{"compound": "orange mercury(II) iodide", "space_group": "P4₂/nmc, no. 137", "method": "r²SCAN+rVV10", "enthalpy of formation [eV atom⁻¹]": -0.33, "experiment": "HgI2 (red α, tetragonal, P42/nmc): formation enthalpy = -105.4 kJ/mol"}
{"compound": "monoclinic NbWSeS₃", "space_group": "Pm, no. 6", "method": "r²SCAN+rVV10", "enthalpy of formation [eV atom⁻¹]": -0.99}
{"compound": "monoclinic C₄H₁₂N₁₄O₂", "space_group": "P2₁/c, no. 14", "method": "r²SCAN+rVV10", "enthalpy of formation [eV atom⁻¹]": -0.13}
{"compound": "orthorhombic Pd₃CuZn", "space_group": "Cmcm, no. 63", "method": "r2SCAN meta-GGA", "enthalpy of formation [eV atom⁻¹]": -0.34}
{"compound": "rhombohedral ordered Cs₀.₅Li₀.₅HgCl₃", "space_group": "R3̄, no. 148", "method": "r²SCAN+rVV10", "enthalpy of formation [eV atom⁻¹]": -1.38}
{"compound": "orthorhombic SrCa₄Ir", "space_group": "Immm, no. 71", "method": "r2SCAN meta-GGA", "enthalpy of formation [eV atom⁻¹]": -0.18}
{"compound": "monoclinic La₂Ni₇Al₃", "space_group": "P2/m, no. 10", "method": "r2SCAN meta-GGA", "enthalpy of formation [eV atom⁻¹]": -0.45}
{"compound": "YCuO3", "space_group": "P63cm", "method": "r2SCAN meta-GGA", "enthalpy of formation [eV atom⁻¹]": -2.24}
{"compound": "tetragonal PbCuF₄", "space_group": "I4/mcm, no. 140", "method": "r2SCAN meta-GGA", "enthalpy of formation [eV atom⁻¹]": -2.21}
{"compound": "trigonal CsBaTa₆Cl₁₈", "space_group": "P3̄1c, no. 163", "method": "r²SCAN+rVV10", "enthalpy of formation [eV atom⁻¹]": -1.84}
{"compound": "orthorhombic Ba₄Au₃Ge", "space_group": "Pmm2, no. 25", "method": "r2SCAN meta-GGA", "enthalpy of formation [eV atom⁻¹]": -0.72}
{"compound": "monoclinic MnAuTe₄", "space_group": "C2/m, no. 12", "method": "r²SCAN+rVV10", "enthalpy of formation [eV atom⁻¹]": -0.21}
{"compound": "monoclinic Hg₂InF₈", "space_group": "C2/m, no. 12", "method": "r²SCAN+rVV10", "enthalpy of formation [eV atom⁻¹]": -1.89}
{"compound": "Rb2NbI4Cl2", "space_group": "C2/m", "method": "r²SCAN+rVV10", "enthalpy of formation [eV atom⁻¹]": -1.40}
{"compound": "triclinic C₁₅H₁₅BrN₂O₃", "space_group": "P1̄, no. 2", "method": "r²SCAN+rVV10", "enthalpy of formation [eV atom⁻¹]": -0.20}
{"compound": "CoCrS3", "space_group": "P21/m", "method": "r2SCAN meta-GGA", "enthalpy of formation [eV atom⁻¹]": -0.73}
{"compound": "La2Fe2Al2C", "space_group": "C2/m", "method": "r2SCAN meta-GGA", "enthalpy of formation [eV atom⁻¹]": -0.22}
{"compound": "Ho2Ni2In", "space_group": "Cmmm", "method": "r2SCAN meta-GGA", "enthalpy of formation [eV atom⁻¹]": -0.58}
{"compound": "orthorhombic VMn₃Rh₄", "space_group": "Pmmm, no. 47", "method": "r2SCAN meta-GGA", "enthalpy of formation [eV atom⁻¹]": -0.46}
{"compound": "tetragonal In₁₂Sn₃Bi", "space_group": "P4/mmm, no. 123", "method": "r2SCAN meta-GGA", "enthalpy of formation [eV atom⁻¹]": 0.06}
{"compound": "tetragonal Np(BH₄)₄", "space_group": "P4₂/nmc, no. 137", "method": "r²SCAN+rVV10", "enthalpy of formation [eV atom⁻¹]": -0.18}
{"compound": "rhombohedral SrMn₃I₈", "space_group": "R3̄m, no. 166", "method": "r²SCAN+U+rVV10", "enthalpy of formation [eV atom⁻¹]": -1.08}
{"compound": "triclinic VO(S₂O₇)(SO₄)", "space_group": "P1̄, no. 2", "method": "r²SCAN+rVV10", "enthalpy of formation [eV atom⁻¹]": -1.42}
{"compound": "orthorhombic LaVS₃", "space_group": "Pnma, no. 62", "method": "r2SCAN meta-GGA", "enthalpy of formation [eV atom⁻¹]": -1.88}